We ran PBE on KAuZrS3 [Cmcm] and found that its calculated direct gap Eg,dir is 0.679 eV.
We ran HSE03 on GeSi2C3 [P6_3mc, no. 186] and found that its calculated direct gap Eg,dir is 4.017 eV.
We ran HSE06@PBE on CsCNS [Pnma, no. 62] and found that its calculated direct gap Eg,dir is 5.400 eV.
In the lab, PbTe (rocksalt, Fm-3m) at ambient pressure shows a smallest direct gap of 0.32 eV (300 K). When rock-salt PbTe (at 1.5 GPa) is calculated with GW (G0W0 from PBE), the calculated direct gap Eg,dir is 0.836 eV.